Mg2NbO2F3 (space group No. 6) was studied in r²SCAN, where its formation energy equals -3.31 eV per atom.
Within HSE06, ThOS (space group No. 129) is found to have a formation energy of -3.24 eV per atom.
Within r²SCAN, Hf4Al3SiC7 (space group No. 156) is found to have a volume of 11.8 Å³ per atom.
Mn2NiGa2B2 (space group No. 10) was studied in r²SCAN, where its bulk modulus equals 143 GPa.